Simulation summary

ωB97M-V/SMD//B3LYP-D4 run on the second intermediate in the aqueous cleavage of the Ge-Si bond of Ge(SiH3)2(OH)-SiH3 (a cluster model of SiGe) by NH2O⁻, 3 further explicit waters, etchant at 1 mol/L, associative path; at this point: with the bond broken and a new group on the center finished: intrinsic atomic orbital charge on the central Ge = 0.81 e, intrinsic atomic orbital charge on the leaving Si = -0.27 e
ωB97M-V/SMD//B3LYP-D4 run on third transition state in the aqueous cleavage of the Ge-Ge bond of Ge(GeH3)(OH)2-GeH3 (a cluster model of germanium) by F⁻, no further explicit waters, etchant at 1 mol/L, associative path; at this point: H transfer finished: intrinsic atomic orbital charge on the central Ge = 1.37 e, intrinsic atomic orbital charge on the leaving Ge = -0.06 e